DFT (PBEsol) gives a neutral H interstitial defect in monoclinic ordered Sn0.2Ge0.8 (C2/m) (30-atom cell) (remark: doubtful) a density of states within about 0.4 eV of the Fermi level of 0.141 states/eV per atom.

DFT (PBEsol) gives cubic gadolinium dodecaboride (Fm-3m) a density of states within about 0.4 eV of the Fermi level of 0.087 states/eV per atom, a spin polarisation near the Fermi level of -18.04 % and a largest spin moment on one atom of 6.716 μB.

DFT (PBEsol) predicts that a neutral C vacancy defect (next to 5 Hf and 1 Ti) in tetragonal TiHf2C2N (I4mm) (30-atom cell) has a density of states within about 0.4 eV of the Fermi level of 0.248 states/eV per atom.

DFT (PBE) predicts that a P-for-B substitution in alpha-tungsten monoboride (I41/amd) (25% P) has a density of states within about 0.4 eV of the Fermi level of 0.437 states/eV per atom.

DFT (PBEsol) gives an O-for-N substitution (next to 6 Hf) in cubic Hf3NbN4 (Pm-3m) (1 in 16) a density of states within about 0.4 eV of the Fermi level of 0.371 states/eV per atom.

rSCAN gives a Cl-for-Te substitution (site 1 of 2) in hexagonal scandium monotelluride (P63/mmc) (25% Cl) a density of states within about 0.4 eV of the Fermi level of 0.793 states/eV per atom.

LAK predicts that trigonal Ti4Al2CN (P-3m1) has a density of states within about 0.4 eV of the Fermi level of 0.391 states/eV per atom.

DFT (PBE) predicts that an As-for-Ge substitution (site 2 of 6) in monoclinic ordered Sn0.25Si0.25Ge0.5 (Pm) (16.7% As) has a density of states within about 0.4 eV of the Fermi level of 0.202 states/eV per atom.

DFT (r2SCAN) gives tetragonal PtHg2 (P4/mmm) (remark: doubtful) a density of states within about 0.4 eV of the Fermi level of 0.271 states/eV per atom.

DFT (PBE) gives a W-for-Mo substitution in A15 trimolybdenum silicide (4.17% W) a density of states within about 0.4 eV of the Fermi level of 0.477 states/eV per atom.

DFT (r2SCAN) gives hexagonal In2Bi (P-6m2) a density of states within about 0.4 eV of the Fermi level of 0.446 states/eV per atom.

AM05 predicts that cubic Sc4Ir7Si6 (Im-3m) has a density of states within about 0.4 eV of the Fermi level of 0.447 states/eV per atom.

DFT (r2SCAN) gives tetragonal Ce2IrFeSi2 (P-4m2) (remark: doubtful) a density of states within about 0.4 eV of the Fermi level of 0.973 states/eV per atom, a spin polarisation near the Fermi level of 58.80 % and a largest spin moment on one atom of 0.802 μB.

r2SCAN+rVV10 predicts that orthorhombic Mg2Y4Ge3Sb (Amm2) has a density of states within about 0.4 eV of the Fermi level of 0.300 states/eV per atom.

DFT (PBEsol) predicts that monoclinic CSi3 (Cm) has a density of states within about 0.4 eV of the Fermi level of 0.193 states/eV per atom.

DFT (PBE) gives rhombohedral Au4Cu (R-3m) a density of states within about 0.4 eV of the Fermi level of 0.309 states/eV per atom.

DFT-LDA gives the neutral Si self-interstitial in monoclinic IrNi7Ge2Si6 (Pm) (32-atom cell) a density of states within about 0.4 eV of the Fermi level of 0.309 states/eV per atom.

DFT-LDA gives a P-for-Se substitution in a sheet of ferrous selenide (5.56% P) (remark: doubtful) a density of states within about 0.4 eV of the Fermi level of 0.763 states/eV per atom.

DFT (r2SCAN) gives a Sb-for-Ta substitution in trigonal ZrTaNb2N4 (P3m1) (1 in 4) a density of states within about 0.4 eV of the Fermi level of 0.268 states/eV per atom.

WC predicts that a P-for-Sb substitution (site 2 of 2) in trigonal Ga3AsSb2 (P3m1) (1 in 8) has a density of states within about 0.4 eV of the Fermi level of 0.037 states/eV per atom.

TPSS predicts that monoclinic ordered W0.25Mo0.75 (P2/m) has a density of states within about 0.4 eV of the Fermi level of 0.597 states/eV per atom.

DFT (r2SCAN) predicts that a neutral N vacancy (next to 6 Mo) in NbMo3N4 (P-6m2) (32-atom cell) has a density of states within about 0.4 eV of the Fermi level of 0.331 states/eV per atom.

PW91 gives monoclinic AgAuCu3Al5 (Cm) a density of states within about 0.4 eV of the Fermi level of 0.228 states/eV per atom.

DFT (PBEsol) gives rhombohedral BeCd5 (R32) a density of states within about 0.4 eV of the Fermi level of 0.286 states/eV per atom, a Drude plasma energy (mean over directions) of 6.897 eV, a Drude plasma energy (in the basal plane) of 7.053 eV, a Drude plasma energy (along c) of 6.574 eV, a resistivity times mean free path, ρλ (mean over directions) of 12.00 10⁻¹⁶ Ω m² and a resistivity times mean free path, ρλ (in the basal plane) of 11.57 10⁻¹⁶ Ω m².